We ran DFT-PBEsol on Cu2MnGeS4 [No. 82] and found that its formation enthalpy is -0.4 eV per atom. When CsRbNa2Ti2O6 [No. 38] (+2.4% strain applied along the [100] axis) is calculated with DFT-HSE06, the calculated minimum direct energy gap is 5.334 eV. We ran mBEEF on In2Al3P4Sb [R3m] and found that its calculated band gap is 1.1 eV. When zirconium dialuminide (ZrAl2) [No. 191] (-3% strain applied along the [1-100] axis) is calculated with DFT-HSE06, the average DOS within approximately ±0.2 eV of the Fermi level is 0.266 states/eV per atom, the mean magnitude of the group velocity on the Fermi surface is 8.807 10⁵ m/s and the uniaxial stress (tension positive) is -4.127 GPa.